Computed values

Calculations on a scandium substitutional on silicon neighboring fluorine at an interstitial site in 4H-SiC in #186 (4H polytype, charge -1, spin 1/2, on the quasi-cubic site of Si, about C1 symmetry, nucleus: Si with 4 C at 1.87 to 1.91 Å, 1.89 Å from the atom with the most spin) with HSE06 (remark: this charge is never the stable one; the isotropic part lacks core polarization) yield a ²⁹Si A-tensor principal component of least magnitude of 26.0 MHz, an intermediate-magnitude principal value of the ²⁹Si hyperfine tensor of 27.0 MHz and a ²⁹Si A-tensor eigenvalue of greatest magnitude of 28.7 MHz.
With HSE06, we obtain for C on O's site next to Zr on Si's site in alpha-quartz SiO2 in P3221 (charge +1, spin 1/2, about C1 symmetry, nucleus: Si with 4 O at 1.59 to 1.65 Å, 2.73 Å from the atom with the most spin) (remark: a lower, rearranged state exists; the isotropic part lacks core polarization) a ²⁹Si A-tensor principal component of least magnitude of -2.11 MHz, an intermediate-magnitude principal value of the ²⁹Si hyperfine tensor of -2.58 MHz and a ²⁹Si A-tensor eigenvalue of greatest magnitude of -6.58 MHz.
Calculations on platinum at a substitutional site neighboring selenium at a substitutional site in diamond cubic Si (charge 0, spin 1, about C3v symmetry, nucleus: Si with 3 Si at 2.34 to 2.36 Å and 1 Se at 2.42 Å, 3.92 Å from the atom with the most spin, mean of 3 alike) with HSE06 (remark: the ground state is unsure; sensitive to the k-mesh; rough, as it's sensitive to the k-mesh; the isotropic part lacks core polarization) yield a ²⁹Si A-tensor principal component of least magnitude of -3.40 MHz, an intermediate-magnitude principal value of the ²⁹Si hyperfine tensor of -3.43 MHz and a ²⁹Si A-tensor eigenvalue of greatest magnitude of -5.92 MHz.
Calculations on Si on Hf's site next to a vacancy of Hf in HfSiO4 in I41/amd (charge -1, spin 1/2, about C1 symmetry, nucleus: Si with 4 O at 1.61 to 1.70 Å, 1.7 Å from the atom with the most spin) with HSE06 (remark: the isotropic part lacks core polarization) yield a ²⁹Si A-tensor principal component of least magnitude of 30.6 MHz, an intermediate-magnitude principal value of the ²⁹Si hyperfine tensor of 33.3 MHz and a ²⁹Si A-tensor eigenvalue of greatest magnitude of 34.2 MHz.